Computed values

Crystal, Symmetry, Theory, Electron effective mass m* [m_e]
Li2Ba3CuAs3, #187, PBE, 0.13